Computed values

| formula | space group | case | theory | remark | ¹⁷⁷Hf Fermi contact hyperfine interaction [MHz] | b(¹⁷⁷Hf) in A∥ = a + 2b [MHz] |
|---|---|---|---|---|---|---|
| ferroelectric orthorhombic hafnium(IV) oxide | - | O vacancy defect (Vac_{O}), charge -1, spin 1/2, on the O site with 4 Hf at a mean 2.18 Å, about C1 symmetry, nucleus: Hf with 6 O at 2.05 to 2.23 Å, 3.22 Å from the atom with the most spin | DD-PBE0 on HSE06 geometries | hardly checked against measurements for such a metal; the electron may be partly the host's own; the orbital term is left out, and may be large; the isotropic part lacks core polarization | 6.05 | 5.96 |
| hafnon (hafnium(IV) silicate) | - | H-vacancy pair (H_{i}–Vac_{Hf}), charge 0, spin 1/2, about C1 symmetry, nucleus: Hf with 8 O at 2.11 to 2.26 Å, 4.59 Å from the atom with the most spin | DD-PBE0 on HSE06 geometries | this charge is never the stable one; the isotropic part lacks core polarization | -1.41 | -0.06 |
| hafnium zirconate | #7 | N in an interstitial position (N_{i}), polar orthorhombic phase, Hf and Zr in alternate (001) planes, charge 0, spin 1/2, about C1 symmetry, nucleus: Hf with 6 O at 2.06 to 2.24 Å and 1 N at 2.11 Å, 2.11 Å from the atom with the most spin | PBEsol on HSE06 geometries | the isotropic part lacks core polarization | 7.78 | 2.27 |
| diamond cubic Si | Fd-3m | interstitial Hf, charge 0, spin 1, about C3v symmetry, nucleus: Hf with 10 Si at 2.47 to 2.82 Å, part of the defect and with the most spin | DD-PBE0 on HSE06 geometries | hardly checked against measurements for such a metal; the ground state is unsure; sensitive to the k-mesh; rough, as it's sensitive to the k-mesh; the orbital term is left out, and may be large; the isotropic part lacks core polarization | 0.27 | -1.89 |